Formula & Space group & Case & Theory & Remark & Result \\
\hline
in-plane S divacancy in free-standing puckered monolayer SnS & - & - & HSE06 & a further charge may be stable; a charge is only barely stable & ground-state charge for electron chemical potential at midgap 0.00 e; q_max (stable charge states) 2 e; most negative thermodynamically stable charge -2 e \\
baddeleyite-type hafnium oxide & - & point defect Li_Hf, net spin 1 μB at charge -2 and 0 μB at charge -3 & r2SCAN & one charge is never the lowest (negative U); the host also self-traps holes; such energies were too low in their lab check & vertical photoionization energy for hole emission from charge state -2 1.90 eV \\
gas-phase dissociative ionization e⁻ + SiPhCl3 → SiCl3⁺ + Ph + 2 e⁻ & - & - & B2GP-PLYP-D3(BJ)//ωB97X-D3(BJ) & not checked against measurements & thermochemical reaction threshold ΔE(0 K) 12.26 eV \\
RuF(ads) → Ru(ads) + F(ads) on N-covered Ru(0001) (5.9 N atoms/nm²) & - & 1.02 nm² cell & r2SCAN+rVV10//rev-vdW-DF2 & this method puts whole depositions too far uphill & reaction energy with each species adsorbed separately 0.74 eV \\
LiRhIn₂ & Fm-3m & - & PBEsol + Boltzmann transport & the same calculation in r2SCAN missed its lab check & λ_mfp at 295 K, from ρλ/ρ_e-ph 11.3 nm; current-weighted mean electron scattering length λ_mfp at 295 K 11.8 nm \\
reaction TiCl4(g) + 3 Al(CH3)3(g) → Al3Ti(s) + 5/2 C2H6(g) + 4 CH3Cl(g) & - & - & optB88-vdW//rev-vdW-DF2 & this method missed its lab check, putting depositions too far uphill & E_elec(products) − E_elec(reactants) 3.06 eV; Gibbs reaction energy at 200 °C, all gases at 1 bar each 2.82 eV; Gibbs reaction energy at 300 °C, all gases at 1 bar each 2.72 eV; Gibbs reaction energy at 400 °C, all gases at 1 bar each 2.63 eV \\
[Hf(OH)₄(H₂O)₂](aq) + C₁₀H₁₆N₂O₈ ⇌ [Hf(C₁₀H₁₂N₂O₈)(H₂O)₂](aq) + 4 H₂O & - & ligand, in any protonation state: ethylenediaminetetraacetate & PBE0-D3(BJ)/SMD//B3LYP-D4 with no outer waters & not checked against measurements, and ωB97M-V/SMD's mean absolute error on binding constants is 8.1 log units & common logarithm of the reaction equilibrium constant at 25 °C 34.9 \\
the gas-phase dissociative electron attachment e⁻ + WOI → WI + O⁻ & - & - & CCSD(T)//ωB97X-D3(BJ) & not checked against measurements; some of this molecule's thresholds have a large triples correction & thermochemical reaction threshold ΔE(0 K) 6.15 eV \\
HZO & P-1 & point defect Cu_Hf, an ordered alloy & DD-RSH-CAM & - & Cu–O nearest-neighbour bond length for charge -3 2.05 Å; off-centre displacement of the Cu atom at charge -3 0.31 Å \\
SiH₃SiH₂(a) → SiH₃(a) + SiH₂(a) at the Si-terminated NiSi₂(111) surface & - & - & harmonic transition-state theory on rev-vdW-DF2 & this method missed its lab check on barriers & log₁₀ of the forward rate constant k_f (s⁻¹) at 200 °C 5.1; log₁₀ of the forward rate constant k_f (s⁻¹) at 300 °C 6.3; log₁₀ of the forward rate constant k_f (s⁻¹) at 400 °C 7.1; log10 of the site-normalized backward rate constant in s⁻¹ at unit coverages, 300 °C 4.5 \\
monoclinic ZrO2 & P21/c & C on O's site next to interstitial H, charge -1, at a 4-fold site of O, C1 symmetry, local vibrational mode: the highest of 2, mainly a stretch of C-H & r2SCAN & the structure may be metastable in r2SCAN & fraction of the mode's kinetic energy localized on the defect's H atom 0.93; fraction of the mode's kinetic energy localized on the defect's C atom 0.07 \\
wurtzite AlN containing 8.33 at.% indium relative to total cations & - & (0001) film at +1% biaxial strain, one quasi-random Al44In4N48 cell, lowest unconstrained path found for polarization reversal in 48 formula units & r2SCAN+rVV10 & - & V_TS per cation 22.10 Å3; axial ratio c/a at the transition state 1.602; calculated band gap E_g (at the transition state) 3.63 eV \\
Ni(CO)₂(PF₃)⁺ + CO + 2e⁻ channel in electron ionization of gas-phase Ni(CO)₃(PF₃) & - & - & PBE0-D3(BJ)//ωB97X-D3(BJ) & not checked against measurements; the double hybrid and the other functionals disagree & thermochemical reaction threshold ΔE(0 K) 9.09 eV \\
OH⁻ formation from Si(OH)₂ by gas-phase DEA with loss of neutral Si(OH) & - & - & PBE0-D3(BJ)//ωB97X-D3(BJ) & not checked against measurements & thermochemical reaction threshold ΔE(0 K) 3.60 eV \\
cleavage of the Si-O bond in SiH(SiH₃)₂-OH (Si cluster model) by aqueous HF & - & 3 further explicit waters, etchant at 1 mol/L, associative path & ωB97M-V/SMD//B3LYP-D4 & this method missed its lab check & Gibbs energy change ΔG for forming the prereaction complex from the separated reactants at 25 °C 22.3 kJ/mol; ΔG of the adduct intermediate with respect to the separate reactants at 25 °C 59.3 kJ/mol; G(product complex) − G(separated reactants) at 25 °C 5.9 kJ/mol \\
cleavage of the O₂–H bond in gas-phase HO₂ & - & parent molecule: hydroperoxyl radical & ωB97M-V//ωB97X-D3(BJ) & not checked against measurements & dissociation energy at 0 K 2.05 eV \\
sinoite (disilicon dinitride oxide) & - & point defect Cu_Si, charge -1, spin 1, about C1 symmetry, nucleus: Cu with 1 O at 1.82 Å and 3 N at 1.87 to 1.91 Å, part of the defect and with the most spin & HSE06 & transition-metal guests' couplings missed their lab check; the orbital term is left out, and may be large & axial hyperfine parameter b of copper-63 (A∥ = a_iso + 2b) -37.1 MHz \\
gas-phase reaction Al(hfac)(CH3)2 → Al(hfac)(CH2) + CH4 & - & hfac: hexafluoroacetylacetonate & optB88-vdW//PBE0-D3(BJ) & not checked against measurements; a ground state's spin is unsure & enthalpy of reaction at 298 K 227.0 kJ/mol \\
AlCl₂(ads) on Co(0001) & - & - & RPBE//rev-vdW-DF2 & the same calculation in rev-vdW-DF2 missed its lab check; some starts fell apart, so it may be short-lived & formation energy (reference species: Al(s), HCl(g), H₂(g)) -2.70 eV \\
amorphous InGaO_x (In/Ga = 1/5) & - & O atom (bonded to 3 Ga; 3.79 Å from the defect) at an O vacancy (charge 0; the missing O was bonded to 3 Ga; nearest metals Ga at 1.5 Å, Ga at 1.8 Å, Ga at 2.1 Å, Ga at 3.2 Å and Ga at 3.5 Å) & LAK on r2SCAN geometries & such values missed their lab check; a learned potential made the glass & ¹⁷O C_Q 4.67 MHz \\
N-doped Ge (Fd-3m, 3.4×10²⁰ cm⁻³, 0.781 at.% substitutional N) & - & periodic array of neutral dopants, at the undoped r2SCAN lattice, no spin-orbit coupling, conduction band edge taken at L & r2SCAN & not checked against measurements & shift of the valence band maximum on doping, referenced to the host atomic cores -0.035 eV; spectral weight retained by the valence band edge 95 %; N share of the VB edge 0.9 %; energy shift of the bottom of the conduction band on doping, with the cores of the host atoms lined up -0.007 eV; spectral weight P_Km(k) of the conduction band edge state 89 %; percentage contribution of nitrogen to the conduction band minimum (CBM) 0.5 % \\
a-Al₂O₃ slab with 7.2 surface OH per nm² & - & reaction [C5H7O2]* + Mo(MeCp)(CO)2(NO) → [C5H7O2]Mo(MeCp)(CO)(NO)* + CO (Mo(MeCp)(CO)2(NO) = dicarbonyl(methylcyclopentadienyl)(nitrosyl)molybdenum) at a full inhibitor layer of acetylacetone (enol) (bound by Hacac + OH* → C5H7O2* + H2O; 3.6 per nm²), less one molecule per cell,, 1.11 nm² cell, gas at 10 Pa & transition-state theory on HSE06-D3(BJ)//r2SCAN+rVV10 & not checked against measurements; an unconfirmed saddle; one patch of a glass that a learned potential made; the slab has a lower form; with estimated vibrations & log10 of the rate constant from the adsorbed state in s⁻¹ at 250 °C -13.8 \\
polar o-Hf₀.₅Zr₀.₅O₂ with 6.25% of the cations replaced by La and 1.56% of the O sites left vacant as compensation & - & (111) film at +2% biaxial strain, one quasi-random Hf15Zr15La2O63 cell, uniform polarization reversal with the polar and spacer layers swapping roles & r2SCAN & the same calculation in r2SCAN+rVV10 missed its lab check; real films switch at far lower fields & forward intrinsic coercive field (maximum-slope estimate from the switching path) 6.1 MV/cm; intrinsic E_c from the steepest slope of the path (backward) 4.1 MV/cm \\
diamond cubic silicon & - & B_Si-In_Si pair, charge -1, spin 1/2, about C3v symmetry, nucleus: In with 1 B at 2.46 Å and 3 Si at 2.56 Å, part of the defect, 2.46 Å from the atom with the most spin & r2SCAN on HSE06 geometries & the isotropic part lacks core polarization; in a test radical the isotropic part was over 25% off the all-electron value & ¹¹⁵In isotropic hyperfine constant -82.2 MHz; ¹¹⁵In dipolar hyperfine coupling T (A∥ = A_iso + 2T) 76.7 MHz \\